Crystal & Case & Theory & Remark & Result \\
\hline
adsorbate-free Al (111) facet & In atom (in C2H6In; bonded to 2 C, and to 2 Al of the surface) of reacted InMe3 (split into C2H6In (on Al) and CH3 (on Al)), coverage 0.91 × 10¹⁴ cm⁻² & r2SCAN+rVV10 & other products may be lower & In-C bond distance 2.19 Å; smallest r(In–Al) to a substrate atom 2.87 Å; longest In–Al(surf) bond length 2.98 Å; height along the surface normal, measured from the adsorbate-free slab's topmost heavy atom 2.5 Å \\
a-In–Ga–Zn–O with cation ratio In:Ga:Zn = 1:1:2 & 90 O atoms, quenched structure 6, no defects & r2SCAN & such values missed their lab check; a learned potential made the glass & mean abs(C_Q) of O-17 over all sites 3.53 MHz; magnitude of the ¹⁷O quadrupole coupling constant C_Q averaged over the 35 atoms with 3 metal nearest neighbors 5.06 MHz; magnitude of the ¹⁷O quadrupole coupling constant C_Q averaged over the 54 atoms with 4 metal nearest neighbors 2.55 MHz \\
clean Mo(110) vs. a-Si$_3$N$_4$ bearing 4.3 NH$_2$/nm² and 4.3 NH/nm² & initial uptake of Mo(CO)6 after the inhibitor butylamine (100 Pa; a full layer wherever it stays), at 10 Pa precursor & transition-state theory on rev-vdW-DF2//r2SCAN+rVV10 (no better than guessing on published processes) & this method missed its lab check on sticking probabilities; first steps on ideal surfaces, not a film's selectivity; one patch of a glass that a learned potential made; the slab has a lower form; this approach missed its lab check on selectivity; uptake on Si3N4 may be too low & log10 of the uptake rate ratio of Mo(110) to Si$_3$N$_4$ at 150 °C -33.9 \\
InGaZnO$_4$ with an amorphous structure & In atom (bonded to 5 O; to 6 O without the defect; 2.59 Å from the defect) at an O vacancy (charge 0; the missing O was bonded to 3 In and 1 Ga; nearest metals Ga at 1.4 Å, In at 1.9 Å, In at 2.2 Å, In at 2.6 Å and Ga at 3.4 Å) & r2SCAN & not checked against measurements; a learned potential made the glass; with the core hole its sign may differ & In 1s BE shift (initial state only) vs. mean In BE of the defect-free film 0.62 eV; ΔE$_B$(In 1s, initial state) with respect to the same site in the defect-free cell 0.20 eV \\
O vacancy near the interface of a HfO$_2$ and SiO$_2$ bilayer on Si(001), HfO$_2$ outermost & 4.5 Å into the amorphous HfO2 from interface 2, the first interface of SiO2 with HfO2, total charge +1, reaction: H in the O vacancy → the vacancy + H on a nearby anion & r2SCAN + transition-state theory with a kT/h prefactor & one path at one site in one model; not checked against measurements & log10 of the ZPE-corrected forward rate constant in s⁻¹ at 125 °C -11.2; log10 of the ZPE-corrected forward rate constant in s⁻¹ at 400 °C -1.1; zero-point-corrected log10 of the reverse reaction rate in s⁻¹ at 125 °C 8.1; zero-point-corrected log10 of the reverse reaction rate in s⁻¹ at 400 °C 10.3 \\
the reaction 2 TaBr5(g) + 13/2 [AlH(CH3)2]2(g) → Ta2Al(s) + 5 Al(CH3)3(g) + 4 Al(CH3)2Br(g) + 3 Al(CH3)Br2(g) + 13/2 H2(g) & - & ωB97M(2) with measured sublimation enthalpies and rev-vdW-DF2's formation energy of the solid & the same calculation in ωB97M-V missed its lab check & heat of reaction at 298 K (ΔH) -0.78 eV \\
butanal adsorbed on bare Ru(0001) & coverage 0.99 per nm², intact & r2SCAN+rVV10 & - & deformation energy of the surface 0.15 eV; energy cost of distorting the adsorbate from its free geometry to its adsorbed geometry 1.86 eV; interaction energy of adsorbate and substrate frozen in their adsorbed geometries -3.67 eV; change in nonlocal dispersion energy on adsorption -0.54 eV \\
the gas-phase dissociative ionization e⁻ + IrH2F → IrH2 + F⁺ + 2 e⁻ & - & B2GP-PLYP-D3(BJ)//ωB97X-D3(BJ) & not checked against measurements & E$_{th}$ (thermochemical, 0 K) 21.34 eV \\
amorphous In-Ga-Zn oxide (In:Ga:Zn = 1:4:1) & Ga atom (bonded to 4 O; 3.71 Å from the defect) at interstitial H (charge -1; as a hydroxyl; nearest metals Ga at 2.6 Å, In at 2.7 Å, In at 2.8 Å, In at 2.9 Å and Zn at 2.9 Å) & LAK on r2SCAN geometries & such values missed their lab check; a learned potential made the glass; metals trap two of the electrons, and in HSE06 such forms are almost never as stable as charge +1; includes a lasting rearrangement of the glass & NQCC C_Q for Ga-71 -17.7 MHz \\
polar orthorhombic (Pca21) Hf0.5Zr0.5O2 with Sc on 6.25% of the cation sites and compensating vacancies on 1.56% of the O sites & (111) film at +1% biaxial strain, one quasi-random Hf15Zr15Sc2O63 cell, uniform polarization reversal with oxygen crossing the cation planes, through Pbcm & PBEsol & not checked against measurements & transition-state energy for polarization switching, relative to the initial polar state 155.8 meV per formula unit; ΔE between final and initial polarization states, E$_{final}$ − E$_{initial}$, with dopants kept on their original sites -0.9 meV per formula unit; c-axis spontaneous polarization, half the polarization change on switching 67.7 μC/cm² \\
4H-SiC & $\mathrm{Fe_{Si}}$, 4H polytype, charge -2, spin 2, on the hexagonal site of Si, about Cs symmetry, nucleus: Si with 4 C at 1.81 to 1.91 Å, 3.08 Å from the atom with the most spin & PBEsol on HSE06 geometries & sensitive to the k-mesh & Voronoi spin population of the atom 0.017 electrons \\
rhodium adatom on tungsten (211) & - & transition-state theory on r2SCAN+rVV10 with PBEsol's prefactor & this method missed its lab check on barriers; the program warned about an electronic state; the slab's magnetism may be an artefact & site-to-site jump frequency per path along the second-easiest direction at 25 °C 3.4e-14 s⁻¹; site-to-site jump frequency per path along the second-easiest direction at 100 °C 4.8e-09 s⁻¹; site-to-site jump frequency per path along the second-easiest direction at 250 °C 0.0035 s⁻¹; site-to-site jump frequency per path along the second-easiest direction at 400 °C 6.3 s⁻¹ \\
amorphous SiO$_2$ with one OH group to six Si, containing one interstitial Mo atom & q = +1, E$_F$ = E$_g$/2 above the VBM, average of the lowest-energy sites of all cells & PBEsol on r2SCAN geometries & not checked against measurements; the glass is a bond-switching model; the glass settled further in some cells & formation energy in the Mo-rich limit (bulk Mo reference) 3.67 eV; E$_{sol}$ (ref. free Mo atom) -3.45 eV \\
antipolar orthorhombic (Pbca) Hf$_{0.5}$Zr$_{0.5}$O$_2$ doped with 6.25 cat.% Ge & coherent with the (001) plane of the polar phase at +3% biaxial strain, in its own most stable orientation, one SQS supercell (Hf$_{15}$Zr$_{15}$Ge$_2$O$_{64}$) & r2SCAN+rVV10 & not checked against measurements & excess energy over the monoclinic thin film 120.4 meV per formula unit \\
low quartz (SiO$_2$) & $\mathrm{C_{Si}}$-$\mathrm{Vac_{O}}$ complex, charge -1, spin 1/2, about C1 symmetry, nucleus: Si with 4 O at 1.60 to 1.64 Å, 2.78 Å from the atom with the most spin & r2SCAN on HSE06 geometries & - & Voronoi spin population of the atom 0.016 electrons \\
gaseous Si(OH)2(OEt) & name: ethoxodihydroxosilicon & binary-encounter-Bethe (BEB) theory on Hartree-Fock orbitals with an ωB97M-V threshold & not checked against measurements & ⟨σ$_{ion}$ v⟩ for Maxwellian electrons at kT_e = 2 eV 3.3e-16 m³/s; ⟨σ$_{ion}$ v⟩ for Maxwellian electrons at kT_e = 3 eV 2.2e-15 m³/s; ⟨σ$_{ion}$ v⟩ for Maxwellian electrons at kT_e = 5 eV 1.4e-14 m³/s; ⟨σ$_{ion}$ v⟩ for Maxwellian electrons at kT_e = 10 eV 7.6e-14 m³/s \\
aminated monoclinic HfO$_2$(001) slab with 3.8 NH$_2$ and 3.8 OH per nm², both in bridge sites & Mo atom (in ClMoO2; bonded to 2 O and Cl, and to 2 O and N of the surface) of the adsorbed product of the step N-H* + MoO2Cl2 → N-MoO2Cl* + HCl, coverage 0.95 × 10¹⁴ cm⁻² & PBEsol ΔSCF on r2SCAN+rVV10 geometries & its lab check passed, but had no case like this; the surface is metastable, as it has a lower form; its calibration, in a metal, may not carry over; the product may have lower forms; less sure, as electrons probably drifted into a level that the hole pulls down; functionals disagree widely; less sure for a transition metal in a compound & Mo 3d5/2 core ionization energy (relative to the vacuum level of the surface with no adsorbate, calibrated using one experimental peak) 235.92 eV \\
Ru at the Rh(111)/β-Si$_3$N$_4$(0001) coincidence interface & interfacial solute density of one atom per 1.56 nm², 25:3 surface cells in coincidence at 30°, Si$_3$N$_4$ side strained by 2% and 2% & RPBE & the same calculation in r2SCAN missed its lab check; an idealized interface, with no sites tried inside the Si3N4 & Rice-Wang change in work of separation per solute atom, solute on the Rh fracture surface (negative if embrittling) -0.08 eV \\
T-phase (P42/nmc) ZrO$_2$ (100) film with 8 layers of metal ions and vacuum on both sides & indexed with a = 3.6 Å, b = 3.6 Å, c = 5.2 Å, clean slab biaxially strained by +3% & r2SCAN on r2SCAN+rVV10 geometries & not checked against measurements & bulk energy change from the unstrained monoclinic (P21/c) phase to the parent crystal at the slab's strain 117.0 meV per cation \\
product complex of the vapor-phase ligand redistribution AlH(CH3)2 + AlCl3 → AlH(CH3)Cl + Al(CH3)Cl2 & spin singlet & PW6B95-D3(BJ)//ωB97X-D3(BJ) & not checked against measurements & 298 K enthalpy referenced to the isolated reactants -163.6 kJ/mol \\
gaseous Ni(OH)2 & name: dihydroxonickel & B2GP-PLYP-D3(BJ)//ωB97X-D3(BJ) & not checked against measurements; spin-contaminated & VEA 1.27 eV; adiabatic electron affinity 1.58 eV; anion vertical electron detachment energy (VEDE) 1.76 eV \\
Mn–Sr pair (neutral atoms, isolated) & lowest electronic state found, relative to the separated-atom limit & scalar-relativistic r2SCAN & not checked against measurements & potential energy of interaction with the atoms 0.25 Å apart 9804.5 eV; potential energy of interaction with the atoms 0.3 Å apart 6500.9 eV; potential energy of interaction with the atoms 0.35 Å apart 4347.9 eV; potential energy of interaction with the atoms 0.4 Å apart 2987.7 eV; potential energy of interaction with the atoms 0.45 Å apart 2137.1 eV; potential energy of interaction with the atoms 0.5 Å apart 1571.6 eV \\
aqueous-phase HF$_2$⁻ attack cleaving the Ge–N linkage of the Ge(OH)$_3$-NH$_2$ cluster representing an oxidized germanium nitride surface & 1 M etchant, 3 more waters treated explicitly, associative channel, distinct from the lowest-lying path found & PBE0-D3(BJ)/SMD//B3LYP-D4 & this method missed its lab check & overall free-energy barrier ΔG‡ (25 °C, largest climb from the reactants or any earlier minimum) 30.8 kJ/mol \\
Al substituting for Sc at the Σ11 (113)[1-10] symmetric tilt grain boundary in L12 Al3Sc & boundary loaded with 1.81 solute atoms per nm² & r2SCAN + Landauer transport & this method missed its lab check on pure metals' clean boundaries; may not be converged & segregation-induced change in GB specific resistance -0.27 fΩ m²; RA product 1.47 fΩ m²; average probability of electron reflection 45.7 %; G/A (Landauer) 0.3116 ×10¹⁵ S/m² \\